ZrTiSe4 [P2/m], -2% uniaxial strain along [010] / rVV10 / electronic DOS in a window of about ±0.2 eV centered on the Fermi energy: 0.218 states/eV per atom / total energy per atom referenced to zero strain: 3.037 meV atom⁻¹ / applied uniaxial stress (σ > 0 for tension): -1.940 GPa
Co5Ta4Ti [P4/mmm, tetragonal] / DFT (PBEsol) / electronic DOS in a window of about ±0.2 eV centered on the Fermi energy: 0.961 states/eV per atom
RuNb3 [Pm-3n, cubic] / r2SCAN meta-GGA / electronic DOS in a window of about ±0.2 eV centered on the Fermi energy: 0.666 states/eV per atom
Al2PtRu2IrMn2 [P-4m2, tetragonal] / HSEsol / electronic DOS in a window of about ±0.2 eV centered on the Fermi energy: 0.498 states/eV per atom / electron spin polarization in an energy window around E_F: 69.92 % / largest on-site spin moment: 3.943 μB
Nb3Ir [Pm-3n], +1% uniaxial strain along [111] / DFT (PBEsol) / electronic DOS in a window of about ±0.2 eV centered on the Fermi energy: 0.677 states/eV per atom / total energy per atom referenced to zero strain: 1.125 meV atom⁻¹ / applied uniaxial stress (σ > 0 for tension): 2.252 GPa
InBiS2 [R-3m], +1.6% biaxial strain in the (0001) plane / LDA (VWN) / electronic DOS in a window of about ±0.2 eV centered on the Fermi energy: 0.153 states/eV per atom / average Fermi velocity: 10.55 10⁵ m/s
PtCoIrTi [F-43m, cubic] / r2SCAN meta-GGA / electronic DOS in a window of about ±0.2 eV centered on the Fermi energy: 0.881 states/eV per atom / average Fermi velocity: 2.776 10⁵ m/s / electron spin polarization in an energy window around E_F: -57.47 % / largest on-site spin moment: 1.879 μB
In2PdLaSi [I4mm, tetragonal], under +3.6% shear between [001] and [100] / DFT (PBEsol) / electronic DOS in a window of about ±0.2 eV centered on the Fermi energy: 0.296 states/eV per atom / total energy per atom referenced to zero strain: 3.998 meV atom⁻¹ / shearing stress (τ): 1.632 GPa
ZnIrCrTi [F-43m, cubic], uniaxial strain ε = -1% along [001] / WC / electronic DOS in a window of about ±0.2 eV centered on the Fermi energy: 0.265 states/eV per atom / average Fermi velocity: 2.217 10⁵ m/s / electron spin polarization in an energy window around E_F: -69.00 % / largest on-site spin moment: 2.622 μB / magnetocrystalline anisotropy per atom (positive favours an easy axis over an easy plane): -0.036 meV atom⁻¹ / E_MCA/V (easy axis positive): -0.420 MJ/m³
AgFeP [P4/nmm], at 1.5 GPa / TPSS / electronic DOS in a window of about ±0.2 eV centered on the Fermi energy: 0.293 states/eV per atom
Fe2VB4 [Immm, orthorhombic] / r2SCAN meta-GGA / electronic DOS in a window of about ±0.2 eV centered on the Fermi energy: 0.484 states/eV per atom / electron spin polarization in an energy window around E_F: -56.71 % / largest on-site spin moment: 1.577 μB
Tl4IrS4 [C2/m] / vdW-DF-cx / electronic DOS in a window of about ±0.2 eV centered on the Fermi energy: 0.468 states/eV per atom
ErSeI [Pmmn, orthorhombic], (001) in-plane biaxial strain of +0.5% / rVV10 (remark: not the ground state) / electronic DOS in a window of about ±0.2 eV centered on the Fermi energy: 1.674 states/eV per atom / electron spin polarization in an energy window around E_F: -82.41 % / largest on-site spin moment: 2.764 μB / total energy per atom referenced to zero strain: 0.491 meV atom⁻¹ / avg. in-plane stress (+ = tension): 0.292 GPa
NbTiS [P4/nmm, tetragonal] / SOGGA / electronic DOS in a window of about ±0.2 eV centered on the Fermi energy: 0.602 states/eV per atom
Y2Mg [I4/mmm, tetragonal], in the unit cell of MgLa2 / LDA (VWN) / electronic DOS in a window of about ±0.2 eV centered on the Fermi energy: 1.786 states/eV per atom / average Fermi velocity: 1.804 10⁵ m/s
AlIn2YAs4 [I4/mmm, tetragonal] / r2SCAN meta-GGA / electronic DOS in a window of about ±0.2 eV centered on the Fermi energy: 0.324 states/eV per atom
HfIr5Sn4 [P4/mmm] / vdW-DF-C09 (remark: doubtful) / electronic DOS in a window of about ±0.2 eV centered on the Fermi energy: 0.631 states/eV per atom
YLuBi2 [P4/mmm], on the lattice of YUBi2 / DFT (PBEsol) / electronic DOS in a window of about ±0.2 eV centered on the Fermi energy: 0.141 states/eV per atom / average Fermi velocity: 5.983 10⁵ m/s
Cd4CaSr5 [P4/mmm, tetragonal], (001) in-plane biaxial strain of +2% / r2SCAN meta-GGA / electronic DOS in a window of about ±0.2 eV centered on the Fermi energy: 0.816 states/eV per atom / total energy per atom referenced to zero strain: 3.383 meV atom⁻¹ / avg. in-plane stress (+ = tension): 0.834 GPa
ScMn2Ge4 [I4/mmm] / r2SCAN meta-GGA / electronic DOS in a window of about ±0.2 eV centered on the Fermi energy: 0.481 states/eV per atom / electron spin polarization in an energy window around E_F: -24.86 % / largest on-site spin moment: 3.620 μB
Ba2SrRuS6 [I4/m], at 4.5 GPa / DFT (PBEsol) (remark: doubtful: the average over energy may be far from the value at the Fermi level itself, and can even change the other way) / electronic DOS in a window of about ±0.2 eV centered on the Fermi energy: 0.515 states/eV per atom
CuSbAs2 [I-42d, tetragonal] / v2-sregTM / electronic DOS in a window of about ±0.2 eV centered on the Fermi energy: 0.113 states/eV per atom
Al5NiCoRu3 [P4mm, tetragonal], at a pressure of 4 GPa / TM / electronic DOS in a window of about ±0.2 eV centered on the Fermi energy: 0.535 states/eV per atom
PdMo [Pmma, orthorhombic], +4.5% biaxial (100) strain at constant perpendicular cell length / OFR2 / electronic DOS in a window of about ±0.2 eV centered on the Fermi energy: 0.894 states/eV per atom / average Fermi velocity: 3.313 10⁵ m/s
W2Zr2N3 [C2/m, monoclinic], uniaxial strain ε = -1.6% along [100] / r2SCAN meta-GGA / electronic DOS in a window of about ±0.2 eV centered on the Fermi energy: 0.246 states/eV per atom / total energy per atom referenced to zero strain: 3.214 meV atom⁻¹ / applied uniaxial stress (σ > 0 for tension): -5.269 GPa
IrZrSr2O6 [C2/m, monoclinic] / MS-B86bl / electronic DOS in a window of about ±0.2 eV centered on the Fermi energy: 0.390 states/eV per atom / electron spin polarization in an energy window around E_F: -67.80 % / largest on-site spin moment: 0.621 μB
Al2Ga3PSb4 [R3m, rhombohedral], uniaxial strain ε = -3.6% along [11-20] / r2SCAN meta-GGA / electronic DOS in a window of about ±0.2 eV centered on the Fermi energy: 0.016 states/eV per atom / total energy per atom referenced to zero strain: 10.41 meV atom⁻¹ / applied uniaxial stress (σ > 0 for tension): -3.471 GPa
LaPtPb2Si [I4mm] / OFR2 / electronic DOS in a window of about ±0.2 eV centered on the Fermi energy: 0.303 states/eV per atom
WGe2 [I4/mmm, tetragonal], (001) in-plane biaxial strain of +3.6% / r2SCAN meta-GGA / electronic DOS in a window of about ±0.2 eV centered on the Fermi energy: 0.183 states/eV per atom / average Fermi velocity: 4.136 10⁵ m/s / total energy per atom referenced to zero strain: 48.04 meV atom⁻¹ / avg. in-plane stress (+ = tension): 13.22 GPa
InFe2Ti2 [P4/mbm, tetragonal] / PBEsol+SOC / electronic DOS in a window of about ±0.2 eV centered on the Fermi energy: 0.914 states/eV per atom / largest on-site spin moment: 1.714 μB / largest absolute orbital contribution to an atom's magnetic moment: 0.057 μB
WHfSe4 [P2/m, monoclinic] / LDA (VWN) / electronic DOS in a window of about ±0.2 eV centered on the Fermi energy: 0.535 states/eV per atom
PdMnP [P-62m, hexagonal], ↑↑ spin arrangement / DFT-LDA / electronic DOS in a window of about ±0.2 eV centered on the Fermi energy: 0.648 states/eV per atom / electron spin polarization in an energy window around E_F: -59.17 % / largest on-site spin moment: 2.440 μB